First-principles data

Formula, Symmetry, Theory, In4AlP4Sb–Ga4AlP4Sb mixing energy (R3m endmembers as reference) [meV/atom]
InGa3AlP4Sb, "Pm, #6", PBEsol, -0.597